First-principles data

The O_C defect in cubic C (Fd-3m, #227) (charge -1, spin 1/2, about Cs symmetry) was studied in r2SCAN on HSE06 geometries, where its net spin on all the C atoms equals 0.91 electrons and its net spin on all the O atoms equals 0.09 electrons.